Computed values

SCAN+rVV10 run on RuCo2Ni2 (R-3m) finished: computed band gap = 0.0 eV
optPBE-vdW run on Pb2CdSnTe4 (P4mm), under biaxial strain of -0.8% in the (110) plane finished: computed band gap = 0.0 eV
r²SCAN run on WMo2Al (P4_2/mmc) finished: computed band gap = 0.0 eV
AM05 run on In2GaAlO6 (P-6m2) finished: computed band gap = 1.8 eV